Computed values

Compound  Symmetry  System  Theory  Result
rhombohedral PbLiNaGeCl6  R3, No. 146  -  vdW-DF3-opt2  ΔE_f -1.47 eV per atom
hafnium disilicide (HfSi2)  -  thin (0001)-oriented layer, thickness ~11 Å, Zr replacing the outermost Hf atoms  r²SCAN  vacuum work function 3.38 eV